{"formula": "Zn2Ba4N2AsP", "sg": "Pm", "xc": "MACE-MPA-0+D3(BJ) (machine-learned potential)", "G_VRH [GPa]": 22.19, "VRH Young's modulus [GPa]": 57.21, "ν_VRH": 0.289, "longitudinal wave velocity of the polycrystalline aggregate [km s⁻¹]": 3.702, "transverse elastic wave velocity in the polycrystal [km s⁻¹]": 2.017, "Debye temperature from elastic wave velocities [K]": 229.8}
{"formula": "B19 PtNb", "case": "sheared by +2.4% between the [010] and [001] axes", "xc": "OFR2", "near-Fermi-level density of states (DOS, window half-width ≈ 0.2 eV) [states/eV per atom]": 0.854, "avg. Fermi velocity v_F [10⁵ m/s]": 4.066, "elastic strain energy [meV atom⁻¹]": 2.125, "shear stress [GPa]": 1.776}